Computed values

MnRuNiAl [F4̄3m, no. 216] | HSE06 | total magnetic moment per atom: 1.08 μB per atom
Fe₅Ir (010) [Cmmm, no. 65], 13.0 Å thin film | HSE06 | total magnetic moment per atom: 2.72 μB per atom
Pb2RuBiO6 [P21/c] | vdW-DF2 (remark: not the ground state) | total magnetic moment per atom: 0.30 μB per atom
Hf₅Co₄Pd (101) [P4/mmm, no. 123], 9.2 Å thin film | PBEsol+SOC | total magnetic moment per atom: 0.17 μB per atom
Nb₅CrMn₄ (110) [P4/mmm, no. 123], 6.4 Å thin film | HSE06 | total magnetic moment per atom: 0.77 μB per atom
Ni₃Cu [P4/mmm, no. 123] | r²SCAN | total magnetic moment per atom: 0.48 μB per atom
CoAuAgSn₂ (112̄0) [P3m1, no. 156], 6.5 Å thin film | HSE03 | total magnetic moment per atom: 0.37 μB per atom
NaLi2CrO4 [I-42m], (100) surface, 5.0 Å film | WC | total magnetic moment per atom: 0.12 μB per atom
TaTi₂O₆ (001) [P4₂/mnm, no. 136], 8.9 Å thin film | r²SCAN | total magnetic moment per atom: 0.11 μB per atom
CsYMnBr6 [P312] | HSE06 | total magnetic moment per atom: 0.56 μB per atom
SrMn₂C₂ [I4/mmm, no. 139] | PBEsol (remark: doubtful: it relaxed to a cell whose proportions differ from the given one's by over 8%) | total magnetic moment per atom: 0.34 μB per atom
Fe2ZnAl [I-4m2], (100) surface, 3.6 Å film | HSE06 | total magnetic moment per atom: 1.37 μB per atom
Ru₂Ir₂Co₅Pt [C2/m, no. 12] | vdW-DF-C09 | total magnetic moment per atom: 0.60 μB per atom
α-dicobalt silicide | MVS | total magnetic moment per atom: 0.56 μB per atom
FeAlO₄ (100) [I4₁md, no. 109], 9.3 Å thin film | PBEsol (remark: not the ground state) | total magnetic moment per atom: 0.45 μB per atom
YZrCo₂ [P4/mmm, no. 123] | LDA | total magnetic moment per atom: 0.00 μB per atom